First-principles data

At the r²SCAN level, the Mg-H pair (Mg_Si–H_i) in β-silicon nitride (space group P6_3/m, #176) (charge state -1) (remark: such values missed their lab check) shows an initial-state N 1s binding-energy shift from the perfect crystal (one atom 1.2 Å from the defect's centre) of -0.12 eV, an initial-state N 1s binding-energy shift from the perfect crystal (one atom 2.0 Å from the defect's centre) of -2.09 eV, an initial-state N 1s binding-energy shift from the perfect crystal (one atom 2.3 Å from the defect's centre) of -2.09 eV, an initial-state Si 2p binding-energy shift from the perfect crystal (one atom 2.5 Å from the defect's centre, the lower in value of 2 sorts there) of -0.92 eV, an initial-state Si 2p binding-energy shift from the perfect crystal (mean over 2 atoms 2.5 Å from the defect's centre, the higher in value of 2 sorts there) of -0.26 eV and an initial-state N 1s binding-energy shift from the perfect crystal (one atom 2.5 Å from the defect's centre) of -0.01 eV.
At the r²SCAN level, a gallium–nitrogen divacancy (v_Ga–v_N) in wurtzite gallium nitride (charge state 0) (remark: such values missed their lab check) shows an initial-state N 1s binding-energy shift from the perfect crystal (mean over 2 atoms 2.5 Å from the defect's centre) of -1.50 eV, an initial-state N 1s binding-energy shift from the perfect crystal (one atom 2.6 Å from the defect's centre) of -1.55 eV and an initial-state N 1s binding-energy shift from the perfect crystal (one atom 4.0 Å from the defect's centre) of 0.62 eV.
At the r²SCAN level, the S-vacancy pair (S_N–v_N) in w-aluminum nitride (charge state 0) (remark: such values missed their lab check) shows an initial-state N 1s binding-energy shift from the perfect crystal (one atom 4.1 Å from the defect's centre) of -0.35 eV, an initial-state N 1s binding-energy shift from the perfect crystal (one atom 4.2 Å from the defect's centre) of -0.34 eV, an initial-state N 1s binding-energy shift from the perfect crystal (one atom 4.5 Å from the defect's centre) of 0.08 eV and an initial-state N 1s binding-energy shift from the perfect crystal (one atom 5.2 Å from the defect's centre) of 0.30 eV.